Calculations on CCCCC* → CCC* + C2* on Ir(111) with RPBE//rev-vdW-DF2 (remark: not checked against measurements) yield a reaction energy (each species adsorbed separately) of 0.44 eV. Calculations on the reaction [C4H7O]* + MoOCl4 → Cl* + [C4H7O]MoOCl3* at a full inhibitor layer of butanal (bound by butanal → C4H7O* + ½ H2; 5.6 per nm²) on clean TiN(100) (1.78 nm² cell) with r²SCAN+rVV10 (remark: not checked against measurements) yield a reaction energy (from the separated reactants to the adsorbed products) of -1.27 eV. Calculations on the reaction O-H* + Ru(PhEt)(Et-chd) → O-Ru(PhEt)(Et-chd·H)* (Ru(PhEt)(Et-chd) = (1-ethyl-1,4-cyclohexadiene)(ethylbenzene)ruthenium) on methylated amorphous SiO2 (a model of SiOCH), with 2.8 Si-CH3 and 1.4 OH per nm² (1.45 nm² cell) with ωB97M-V//r²SCAN+rVV10 (remark: not checked against measurements; one patch of a glass that a learned potential made; the slab may have a lower form) yield a reaction energy (from the separated reactants to the adsorbed products) of -0.66 eV. With rev-vdW-DF2, we obtain for the reaction SiCl2I2* → SiCl2I* + I* on Ru/Si-terminated CsCl-type RuSi(110) (remark: not checked against measurements) a reaction energy (each species adsorbed separately) of -1.82 eV. Calculations on the reaction S-S + HF → S-F + H-S of one molecule with one S-S bond in vitreous GeS2 (lowest found in a search over such bonds) with PBE0-D3(BJ) on r²SCAN+rVV10 geometries (remark: the same calculation in r2SCAN+rVV10 missed its lab check on reaction energies; a learned potential made the glass) yield a reaction energy (from the free gas and the empty glass, negative if favourable) of 1.01 eV. Calculations on the reaction [CH3O3S]* + HfCl4 → Cl* + [CH3O3S]HfCl3* at a full inhibitor layer of methanesulfonic acid (bound by MeSO3H → CH3SO3* + ½ H2; 6.1 per nm²) on bare W(110) (1.48 nm² cell) with optB88-vdW//r²SCAN+rVV10 (remark: not checked against measurements; a product has no bond to the surface, and might desorb) yield a reaction energy (from the separated reactants to the adsorbed products) of -0.38 eV. With rev-vdW-DF2, we obtain for the decomposition of surface-bound CH2C(CH2)O to surface-bound CH2C(CH)O and hydrogen adatom on Ru(10-15) (remark: not checked against measurements) a reaction energy (each species adsorbed separately) of -0.16 eV. With optB88-vdW//rev-vdW-DF2, we obtain for the decomposition of surface-bound HCOOH to surface-bound HCOO and hydrogen adatom on Rh(211) (remark: not checked against measurements) a reaction energy (each species adsorbed separately) of -0.83 eV. Calculations on the etch step *HfF3 + HF(g) → *HfF3-F + H (on 1 O) (HF splitting its H-F bond; once the site has reacted with 3 HF) on bare amorphous HfO2 (1.19 nm² cell) with ωB97M-V//r²SCAN+rVV10 (remark: not checked against measurements; one patch of a glass that a learned potential made; other bonds change too; the product isn't quite the equation's) yield a reaction energy (from the separated reactants to the product) of -0.54 eV. Calculations on the surface reaction HCl* → Cl* + H* on the Si-terminated MnP-type RhSi(011) surface (axes b < a < c) with rev-vdW-DF2 (remark: not checked against measurements) yield a reaction energy (each species adsorbed separately) of -1.31 eV. With rev-vdW-DF2, we obtain for the reaction HCHO* → CH2* + O* on Ni(111) (remark: not checked against measurements) a reaction energy (each species adsorbed separately) of -0.54 eV. With HSE06-D3(BJ)//r²SCAN+rVV10, we obtain for the reaction [C2H5O]* + MoCl5 → Cl* + [C2H5O]MoCl4 at a full inhibitor layer of ethanol (bound by EtOH + OH* → C2H5O* + H2O; 4.7 per nm²) on amorphous Ta2O5 surface bearing 4.7 OH groups per nm² (1.27 nm² cell) (remark: not checked against measurements; in the adsorbed product the ligand only bridges to the surface; one patch of a glass that a learned potential made; the slab has a lower form) a reaction energy (from the separated reactants to the adsorbed products) of -1.26 eV. Calculations on the reaction Hf(MeCp)2Me2 → Hf(MeCp)2Me* + Me* (Hf(MeCp)2Me2 = dimethylbis(methylcyclopentadienyl)hafnium) on amorphous Al2O3 surface bearing 7.2 OH groups per nm² (2.22 nm² cell) with rev-vdW-DF2//r²SCAN+rVV10 (remark: not checked against measurements; one patch of a glass that a learned potential made; the slab has a lower form) yield a reaction energy (from the separated reactants to the adsorbed products, with the surface annealed) of -0.23 eV. Calculations on decomposition of adsorbed CHCHCHC to adsorbed C2H2 and adsorbed CHC on Al/Rh-terminated RhAl(110) with r²SCAN+rVV10//rev-vdW-DF2 (remark: not checked against measurements) yield a reaction energy (each species adsorbed separately) of -0.28 eV. Calculations on the reaction Si-N + H2O → Si-OH + H-N of one molecule with one Si-N bond in Si-rich a-SiN:H with 13 at.% H (Si52N56H16 model) (at one 1.81 Å bond picked for a low product, with the attacked Si bonded to 1 H, 2 N and 1 Si, and the leaving N to 3 Si at angles of 107° and 133° to the bond) with rev-vdW-DF2 on r²SCAN+rVV10 geometries (remark: the same calculation in r2SCAN+rVV10 missed its lab check on reaction energies; the glass is a bond-switching model; includes a lasting rearrangement of the glass) yield a reaction energy (from the free gas and the empty glass, negative if favourable) of -1.08 eV. Calculations on the step in which adsorbed Al(C2H5)3Cl and adsorbed NiCl react to give adsorbed Al(C2H5)2Cl and adsorbed Ni(C2H5)Cl on Al/Ni-terminated NiAl(110) with RPBE//rev-vdW-DF2 (remark: this method puts whole depositions too far uphill) yield a reaction energy (each species adsorbed separately) of -0.84 eV.